Calculated properties

We ran DFT-LDA on VAg$_{3}$ (space group Pm-3m, No. 221) and found that its formation energy is 0.4 eV per atom.
When Nb$_{2}$WHfO$_{8}$ (space group Cmmm, No. 65) is calculated with HSE06 hybrid DFT, the volume is 12 Å³ per atom.
When Cs$_{2}$CuIrCl$_{6}$ (space group Fm-3m, No. 225) is calculated with DFT-LDA (remark: doubtful: it includes the strain energy of another functional's geometry), the formation energy is -1.4 eV per atom.
When Mo4N3 (space group C2/m) is calculated with DFT (PBEsol), the density of states within about 0.2 eV of the Fermi level is 0.380 states/eV per atom, the shear modulus (Hill average) is 155.8 GPa, the Young's modulus (Hill average) is 406.4 GPa, the Poisson's ratio (Hill average) is 0.304, the longitudinal speed of sound in a polycrystal is 7.636 km/s and the transverse speed of sound in a polycrystal is 4.049 km/s.
We ran BEEF-vdW on BaAu$_{4}$Sb$_{2}$ (space group R-3m, No. 166) and found that its calculated band gap is 0.0 eV.
We ran r2SCAN meta-GGA on HfTi$_{2}$C$_{4}$ (space group Immm, No. 71) and found that its volume is 9 Å³ per atom.
When CsAsCl6 (space group F-43m) is calculated with DFT (PBEsol) (remark: doubtful), the mean electronic relative permittivity is 2.755 and the long-wavelength refractive index (mean over directions) is 1.660.
When Ti$_{4}$MoRh$_{3}$ (space group P4/mmm, No. 123) is calculated with RPA@r2SCAN, the formation energy is -0.6 eV per atom.
We ran DFT (PBEsol) on ScCa$_{2}$TaO$_{6}$ (space group Fm-3m, No. 225) (fixed ScPb$_{2}$TaO$_{6}$ cell) and found that its mean electron effective mass is 0.55 electron masses.
When Mg$_{3}$ZnPb$_{2}$S$_{4}$Se$_{2}$ (space group P1, No. 1) (fixed Mg$_{3}$ZnCd$_{2}$S$_{4}$Se$_{2}$ cell) is calculated with r2SCAN meta-GGA (remark: doubtful: this method may have relaxed the cell to another structure than the given one), the hole mass (harmonic mean over directions) is 1.393 m_e.
We ran DFT-LDA on Co$_{2}$NiSn (space group P4/mmm, No. 123) (remark: doubtful: it relaxed to a cell whose proportions differ from the given one's by over 8%) and found that its lowest optical phonon at the zone centre (negative if imaginary) is 113.9 cm⁻¹.
When Cd$_{2}$Hg$_{4}$S$_{3}$Se$_{3}$ (space group Cm, No. 8) ((100) biaxial strain, ε = -1.6%) is calculated with WC, the volume is 27 Å³ per atom.
When Cu$_{4}$HfZrSe$_{6}$ (space group Pm, No. 6) (uniaxially strained by +1.6% along [010]) is calculated with PET-OMAD-S+D3(BJ) (machine-learned potential), the energy relative to the unstrained cell is 1.605 meV/atom and the uniaxial stress, positive in tension is 1.672 GPa.
We ran r2SCAN meta-GGA on Au$_{4}$CdHgBr$_{8}$ (space group Amm2, No. 38) (remark: doubtful: two programs disagree under PBEsol) and found that its mean distance to the nearest neighbour is 2.487 Å, its lattice constant a is 9.132 Å, its lattice constant b is 8.721 Å, its lattice constant c is 11.13 Å and its mean distance from the Au site to its 4 nearest neighbours is 2.693 Å.
We ran SOGGA on VCrMnGe (space group F-43m, No. 216) (remark: doubtful) and found that its volume is 12 Å³ per atom.
We ran EAM (force field) on Co$_{2}$Ag$_{2}$Cu (space group R3m, No. 160) (remark: without LO-TO splitting) and found that its highest zone-center phonon frequency is 249 cm⁻¹.